| Formula | System | Theory | Remark | Energy of reaction with all species adsorbed separately [eV] |
|---|---|---|---|---|
| elementary step CH3C(O)CHCHCHCH* + O* → CH3C(O)CHCHCHC* + OH* on Rh(211) | - | RPBE//rev-vdW-DF2 | not checked against measurements | -0.75 |
| Langmuir–Hinshelwood step acac(a) + HCOOH(a) → Hacac(a) + HCOO(a) over Ru(10-11) | Hacac: acetylacetone (enol), acac: acetylacetonate | r2SCAN+rVV10//rev-vdW-DF2 | not checked against measurements | -0.06 |
| bond-breaking step that turns adsorbed CH3CH2CH into adsorbed CH3CH2C plus hydrogen adatom on Al/Sc-terminated Al3Sc(111) | - | RPBE//rev-vdW-DF2 | not checked against measurements | 0.65 |
| loss of one O atom from adsorbed MoOCl2 to the Mo(110) surface, leaving MoCl2* and O* | - | rev-vdW-DF2 | this method puts whole depositions too far uphill | -0.74 |